Calculated properties

At the MACE-MPA-0 (machine-learned potential) level, the (10-10) surface of In$_{3}$RhCa$_{3}$Ge$_{2}$ [#189] (6.3 Å film) shows a surface energy γ of 0.81 J/m2.
According to DFT-r2SCAN, a F substitutional on O (site 4 of 8) in Ta$_{2}$AlLaO$_{8}$ [#8] (3.12% F) has a cell length a of 15.04 Å, a b lattice parameter of 3.873 Å, a length of lattice vector c of 5.658 Å, a mean nearest-neighbor distance d$_{NN}$ of the dopant site of 1.958 Å and a relative change in mean atomic volume of 0.152 %.
At the DFT-r2SCAN level, a neutral Ga-on-Zr antisite in LaZr2Ga2 [I4/mmm] (25-atom cell) shows an average displacement of first-nearest-neighbor atoms away from the defect site of -0.037 Å and a maximum host-atom displacement Δr$_{max}$ of 0.091 Å.
According to MS0, the (10-11) surface of Zn$_{2}$Au$_{2}$Pd [#166] (10.8 Å film) (remark: doubtful: it includes the strain energy of another functional's geometry) has a surface energy γ of 1.34 J/m2.
According to DFT-HSE06, CdSn2Se2S [I4/mmm] (remark: doubtful: it includes the strain energy of another functional's geometry) has a mixing energy relative to CdSn$_{2}$S$_{3}$ and CdSn$_{2}$Se$_{3}$ in the I4/mmm structure of 2.688 meV per atom.
At the LAK level, a neutral Al antisite on the In site in AlInSc$_{2}$N$_{4}$ [#65] (48-atom cell, from the pure elements) (remark: doubtful: it includes the strain energy of another functional's geometry) shows an energy of formation of -2.26 eV.
According to DFT (LDA), a neutral Pb monovacancy in Pb$_{2}$SeTe [#141] (32-atom cell) (remark: doubtful: the moment doesn't fit the electron count, so bands are partly filled on this k-mesh) has a total magnetic moment per cell of 0.739 μ_B and a max. atomic spin moment m$_{s}$ of 0.186 μ_B.
According to DFT-r2SCAN, a neutral Zn antisite on the Cd site in Cd$_{3}$ZnSe$_{4}$ [#215] (32-atom cell, from the pure elements) has an energy of formation of -0.11 eV.
According to HISS+SOC, the (110) surface of SbPS$_{4}$ [#20] (10.9 Å film) (remark: doubtful: the cells may differ in a second way, such as a distortion that only some of them made, so their differences needn't come from the stated change) has a calculated minimum direct band gap of 3.256 eV.
At the SevenNet-0 (machine-learned potential) level, Ca2AgIn [Pmma] shows a volume of 27.4 Å^3/atom.
At the DFT-r2SCAN level, the (010) surface of Ga5NPAs3 [Cm] (7.6 Å film) shows an E$_{vac}$ − E$_{CBM}$ of 3.73 eV.
According to DFT-r2SCAN, α-quartz SiO$_{2}$ [#154] (remark: doubtful: two programs disagree under PBEsol) has a Poisson's ratio ν$_{H}$ in the Hill approximation of 0.082. In experiments on SiO2 (P3221), the Poisson's ratio is 0.078 (α-quartz, 293 K, adiabatic, Hill average from single-crystal elastic constants, resonance).
According to HSE12s, Zn$_{6}$Zr$_{3}$HfSc$_{2}$ [#107] has an electronic density of states near the Fermi level (within about 0.4 eV) of 0.532 states/eV per atom and a mixing energy relative to ScZr$_{2}$Zn$_{3}$ and ScHf$_{2}$Zn$_{3}$ in the P4/mmm structure of -0.617 meV per atom.
At the DFT-HSE06 level, the (010) surface of Al$_{5}$Co$_{6}$Ti [#65] (6.0 Å film) shows a WF of 4.68 eV.
According to BEEF-vdW, the (100) surface of CaMnRuSi2 [I-4m2] (4.0 Å film) (remark: doubtful: it includes the strain energy of another functional's geometry) has a surface energy γ of 1.64 J/m2.
According to HSEsol, Pt substituting for Cu in MgLaCu2Si2 [C2/m] (1 in 8) has an electronic density of states near the Fermi level (within about 0.4 eV) of 0.299 states/eV per atom.
At the DFT-PBEsol level, IrFe$_{8}$ [#139] (remark: without LO-TO splitting) shows a highest phonon wavenumber at q = 0 (without LO–TO splitting) of 342 cm⁻¹.
At the DFT (LDA) level, a neutral Sr monovacancy in Pb$_{6}$YSr [#225] (32-atom cell, from the pure elements) (remark: doubtful: it includes the strain energy of another functional's geometry) shows an energy of formation of 2.45 eV.
At the HSEsol level, ReCrSc$_{2}$CSi$_{2}$ [#1] shows an electronic density of states near the Fermi level (within about 0.4 eV) of 0.389 states/eV per atom.
At the DFT-HSE06 level, the (100) surface of HgSe [#59] (8.7 Å film) shows an E$_{vac}$ − E$_{CBM}$ of 4.58 eV.
According to rev-vdW-DF2, NiPdCo$_{3}$ [#160] (remark: doubtful: it includes the strain energy of another functional's geometry) has a ΔE$_{f}$ of 0.08 eV atom⁻¹.
According to EAM (force field), Al$_{4}$CuTi$_{2}$ [#160] has a C$_{44}$ of 20.43 GPa, a Poisson's ratio ν$_{H}$ in the Hill approximation of 0.338, an isotropic aggregate V$_{P}$ of 5.212 km s⁻¹, a polycrystalline shear wave velocity of 2.581 km s⁻¹ and a Debye temperature derived from elastic moduli of 338.8 K.
At the rVV10 level, In$_{3}$SeF$_{7}$ [#156] shows a bulk elastic modulus of 18 GPa.
According to PET-OMat-S (machine-learned potential), a Ga substitutional on Al in AlCu$_{2}$Zr$_{5}$ [#12] (1 in 4) has a substitution energy E$_{sub}$ of -0.07 eV.